Simulation summary

Formula, Space group, System, Method, Result
Mn2FeNi3, Pmmm, +4.5% [010]/[100] shear strain, DFT (PBEsol), mean density of states in a window of roughly ±0.2 eV centred on EF 0.996 states/eV per atom; spin polarisation near the Fermi level -22.55 %; maximum local spin moment 3.268 μ_B; total energy per atom referenced to zero strain 8.621 meV per atom; stress in shear 5.356 GPa
GaAlP2, P-4m2, "+1% (001) biaxial strain, out-of-plane dimension fixed", GFN1-xTB (tight binding), total energy per atom referenced to zero strain 2.129 meV per atom; ⟨σ∥⟩ (tension positive) 1.506 GPa
LaAgO2, R-3m, -2% uniaxial strain along [0001], DFT (PBEsol), mean transverse normal strain 0.682 %
Pb4Sn3Ge, P-43m, -, r2SCAN meta-GGA, atomic volume 37 A^3/atom